Computed values

Crystal, Symmetry, System, Functional, ρ(300 K) [μΩ-cm]
CaIr2SiP, I4mm, on the lattice of CaCo2SiP, GGA-PBEsol, 14
TaGe, "P2₁3, cubic", -, r²SCAN, 20
LaCuAlSi₂, "I4mm, tetragonal", -, GGA-PBEsol, 17
ZrNiCuAl, "P3̄m1, trigonal", -, r²SCAN, 29